Simulation summary

amorphous SiO2 with 4.1 OH per nm², bis(1-dimethylamino-2-propoxo)nickel adsorbed on a full inhibitor layer of (dimethylamino)trimethylsilane (bound by SiMe3(NMe2) + H* → SiC3H9* + C2H7N; 2.8 per nm²), less one molecule per cell,, 1.45 nm² cell by HSE06-D3(BJ)//r²SCAN+rVV10 (remark: not checked against measurements; one patch of a glass that a learned potential made; the slab has a lower form) → adsorption energy for molecular (undissociated) adsorption, negative if favourable -0.97 eV
Ru(0001)-(2×2)-O (0.25 ML, hcp sites), reaction Ru(EtCp)2 → C14H17Ru* + H* (by C-H scission, with the H going to the surface's O; Ru(EtCp)2 = bis(ethylcyclopentadienyl)ruthenium) at a full inhibitor layer of aniline (bound by aniline → C6H6N* + ½ H2; 4.0 per nm²), 1.76 nm² cell, gas at 10 Pa by transition-state theory on rev-vdW-DF2//r²SCAN+rVV10 (remark: not checked against measurements; the inhibitors move aside, over an unknown barrier; with estimated vibrations) → log10 of the forward rate constant from the adsorbed state (s⁻¹) at 250 °C -9.3
bare Cu(111), tricarbonyl(1,3-cyclohexadiene)ruthenium adsorbed on a full inhibitor layer of 3-hexyne (bound by hexyne → C6H9* + ½ H2; 2.7 per nm²), 1.48 nm² cell, gas at 10 Pa by transition-state theory on r²SCAN+rVV10 (remark: not checked against measurements; with estimated vibrations) → common logarithm of the fraction of sites occupied by the intact molecule at equilibrium at 250 °C, disregarding reactions -9.9
W(110) (clean surface), reaction Hf(NMe2)4 → Hf(NMe2)3* + NMe2* (Hf(NMe2)4 = tetrakis(dimethylamido)hafnium) at a full inhibitor layer of imidazole (bound by imidazole → C3H3N2* + ½ H2; 6.1 per nm²), 1.48 nm² cell by optB88-vdW//r²SCAN+rVV10 (remark: not checked against measurements; from a constrained structure, not a true saddle) → saddle-point energy relative to the isolated reactants 4.97 eV, activation barrier relative to the adsorbed state 5.83 eV, transition-state destabilization by the inhibitor (positive if raised), inhibited minus uninhibited surface at their respective best sites 7.93 eV
pristine TiN(100), reaction [C2H2N3]* + Mo(CO)6 → [C2H2N3]Mo(CO)5* + CO at a full inhibitor layer of 1,2,4-triazole (bound by triazole → C2H2N3* + ½ H2; 5.6 per nm²), less one molecule per cell,, 1.78 nm² cell, gas at 10 Pa by transition-state theory on optB88-vdW//r²SCAN+rVV10 (remark: not checked against measurements; from a constrained structure, not a true saddle; with estimated vibrations) → Arrhenius activation energy referenced to the adsorbed state at 250 °C 1.42 eV, log10 of the forward rate constant from the adsorbed state (s⁻¹) at 250 °C -3.1, log kb (base 10, backward reaction, s⁻¹) at 250 °C 4.8, log10 of the reaction probability per surface collision at 250 °C -11.2
amorphous HfO2 with 6.7 OH/nm², reaction SiMe3(NEt2) → SiMe3* + NEt2* (with one of the surface's OH pulled off it and onto the Si, so that the unit has no bond to the surface; SiMe3(NEt2) = (diethylamino)trimethylsilane), 1.19 nm² cell by ωB97M-V//r²SCAN+rVV10 (remark: r2SCAN+rVV10 missed its lab check on barriers; one patch of a glass that a learned potential made) → activation barrier relative to the adsorbed state 1.52 eV, saddle-point energy relative to the isolated reactants 0.37 eV
amorphous Al2O3 with 7.2 F per nm², tetrakis(tert-butoxo)hafnium adsorbed, 2.22 nm² cell by ωB97M-V//r²SCAN+rVV10 (remark: not checked against measurements; includes a rearrangement of the surface; one patch of a glass that a learned potential made; the slab has a lower form) → adsorption energy for molecular (undissociated) adsorption, negative if favourable -2.97 eV
a-Si3N4 with 4.3 NH2/nm² and 4.3 NH/nm², reaction [C6H12BO2]* + Ru(tmm)(CO)3 → [C6H12BO2]Ru(tmm)(CO)2* + CO (Ru(tmm)(CO)3 = tricarbonyl(trimethylenemethane)ruthenium) at a full inhibitor layer of pinacolborane (bound by HBpin + H* → BC6H12O2* + H2; 1.7 per nm²), 1.16 nm² cell, gas at 10 Pa by transition-state theory on HSE06-D3(BJ)//r²SCAN+rVV10 (remark: not checked against measurements; its edge-sharing tetrahedra may be unusually reactive; one patch of a glass that a learned potential made; the slab has a lower form; with estimated vibrations) → common logarithm of the net per-site reaction rate in s⁻¹ at 150 °C, competition from other reactions ignored -21.0, common logarithm of the net per-site reaction rate in s⁻¹ at 250 °C, competition from other reactions ignored -17.0, common logarithm of the net per-site reaction rate in s⁻¹ at 350 °C, competition from other reactions ignored -14.3